With transition-state theory on ωB97M-V//r²SCAN+rVV10, we obtain for the ligand transfer F* + B(CH3)3 → CH3* + BF(CH3)2, which hands CH3 to a top La atom (originally bonded to 9 F) on LaF3 surface with (0001) orientation (1.33 nm² cell) (remark: r2SCAN+rVV10 missed its lab check on barriers; a higher saddle may lie on the way; a lower path may exist; the barrier may be largely the molecule's release from another site; the products lie above the transition state; the saddle covers only a later part of the step) a log10 of the rate of crossing the barrier in s⁻¹ (from the gas at 1 Torr, per free site, 150 °C) of -15.1, a log10 of the rate of crossing the barrier in s⁻¹ (from the gas at 1 Torr, per free site, 250 °C) of -12.1, a log10 of the rate of crossing the barrier in s⁻¹ (from the gas at 1 Torr, per free site, 350 °C) of -10.1, a log10 of the rate constant of crossing the barrier in s⁻¹ (from the adsorbed state, 150 °C) of -9.8, a log10 of the rate constant of crossing the barrier in s⁻¹ (from the adsorbed state, 250 °C) of -5.3 and a log10 of the rate constant of crossing the barrier in s⁻¹ (from the adsorbed state, 350 °C) of -2.2.
Calculations on iron at an interstitial site next to a substitutional indium atom in Si (net spin 4 μB at charge +1 and 3 μB at charge 0) with DD-r²SCAN (remark: such barriers missed their lab check, and real ones can be far lower) yield a Marcus capture barrier (hole capture at charge 0) of 0.00 eV.
Calculations on hydrogen at an interstitial site next to gallium substituting for magnesium in MgO (charge +1, spin 1/2, about C4v symmetry, nucleus: O with 1 H at 1.03 Å and 5 Mg at 1.93 to 2.18 Å, 1.03 Å from the atom with the most spin) with HSE (remark: this charge is never the stable one) yield a net p spin on the atom (in its PAW sphere) of 0.133 electrons.
With r²SCAN+rVV10, we obtain for the reaction O-VCl3* + H2O → O-VCl2(OH)* + HCl (co-reactant's ligand exchange; following O-H* + VCl4 → O-VCl3* + HCl; the grafted V is bonded to one O and one OH of the surface) on α-cristobalite SiO2(101) with 4.9 Q3 silanols (single Si-OH) per nm² (1.63 nm² cell) a length of the new V-O bond in the product of 1.76 Å and a length of the new H-O bond in the product of 0.97 Å.
Calculations on Si on C's site next to interstitial O in 4H-SiC [P63mc] (on the quasi-cubic site of C, net spin 0 μB at charge +2 and 1 μB at charge +1, in a metastable form at charge +2) with r²SCAN (remark: one charge is never the lowest (negative U)) yield a mass-weighted displacement ΔQ between the charge states (+2/+1) of 3.67 amu^½ Å and a largest displacement of an atom between the charge states (+2/+1) of 0.44 Å.
With r²SCAN, we obtain for selenium substituting for nitrogen in YAl3N4 [Cm] (an ordered alloy, on the 2a site with 4 Al neighbours at a mean 2.02 Å) a Bader charge of the Se atom (defect charge +1) of -1.63 e.
Calculations on phosphorus substituting for selenium in ZnSe (charge -1, no free-carrier scattering, 1e20 defects/cm³) with PBEsol (partly with r²SCAN force constants) + T-matrix and Boltzmann transport (remark: the same calculation in r2SCAN missed its lab check on dopants that give free carriers; the defect's scattering is probably a little low) yield a mean phonon-defect scattering rate from the force-constant change alone (0.5 THz) of 0.0019 ns⁻¹, a mean phonon-defect scattering rate from the force-constant change alone (1 THz) of 0.071 ns⁻¹, a mean phonon-defect scattering rate from the force-constant change alone (1.5 THz) of 2.0 ns⁻¹, a mean phonon-defect scattering rate from the force-constant change alone (2 THz) of 17 ns⁻¹ and a mean phonon-defect scattering rate from the force-constant change alone (3 THz) of 8.0 ns⁻¹.
With LC-ωPBE-D3(BJ)/SMD//B3LYP-D4, we obtain for the hydrolysis of the Si-H bond of SiH(GeH3)2-H (a cluster model of SiGe) by water assisted by H3PO4 in aqueous solution (3 further explicit waters, etchant at 1 mol/L, direct path with no adduct) (remark: this method missed its lab check) a Gibbs energy of the reactant complex relative to the separated reactants (25 °C) of 22.7 kJ/mol, a Gibbs energy of the transition state relative to the separated reactants (Si-O forms, Si-H breaks and 4 H transfers, 25 °C) of 133.9 kJ/mol and a Gibbs energy of the product complex relative to the separated reactants (25 °C) of -23.7 kJ/mol.
Calculations on an In atom (bonded to 6 O at 2.07 to 2.49 Å) in amorphous oxide with a metal composition of In:Ga:Zn = 4:1:1 (defect-free, quenched sample 7) with r²SCAN (remark: such values missed their lab check, which had only other elements; a learned potential made the glass) yield a quadrupole coupling C_Q of ¹¹⁵In of 217 MHz and a field-gradient asymmetry η of 0.26.
Calculations on the second intermediate in the aqueous cleavage of the Si-O bond of Si(OH)2F-OSiH3 (a cluster model of SiO2) by water (6 further explicit waters, in pure water, associative path; at this point: adduct) with ωB97M-V/SMD//B3LYP-D4 yield a Si-O Wiberg bond order (bond to the leaving group) of 0.51, an intrinsic atomic orbital charge on the central Si of 1.90 e and an intrinsic atomic orbital charge on the leaving O of -1.02 e.
With HSE06 on r²SCAN geometries, we obtain for Be on Ga's site at the As core of the Frank partial of vacancy type in GaAs [F-43m] (Burgers vector 1/3⟨111⟩, line along ⟨110⟩, fault plane (111), lowest core structure found, one defect per 16.0 Å of line) (remark: not checked against measurements; includes the potential of a charged line, which depends on the cell) a transition level above the bulk valence band (+1/-1, at the core) of 0.61 eV.
Calculations on the TiC/Ga0.67Sc0.33N/TiC stack in short circuit ((0001)-oriented wurtzite film, Ti-terminated (111) electrodes) (8 cation planes thick, ordered alloy with zigzag chains of the rarer cation, rock-salt TiC strained to fit the film, single domain) with LDA on r²SCAN+rVV10 geometries (remark: not checked against measurements; the electrode is strained by up to 6.3%; an interface reacted; rough, as the potential in the film isn't linear) yield an out-of-plane electric field in the film (negative if it opposes the polarization) of -2.4 MV/cm.